Calculations on SrGa2Bi (P21/m) with r²SCAN+rVV10 yield a density of states at the Fermi level of 0.40 per eV per atom.

Calculations on B2 CeTe with r²SCAN+rVV10 yield a Fermi-level DOS projected onto Ce 5d orbitals (per eV per Ce atom) of 0.42, a Fermi-level DOS projected onto Ce 4f orbitals (per eV per Ce atom) of 0.88, a Fermi-level DOS projected onto Te 5s orbitals (per eV per Te atom) of 0.001 and a Fermi-level DOS projected onto Te 5p orbitals (per eV per Te atom) of 0.033.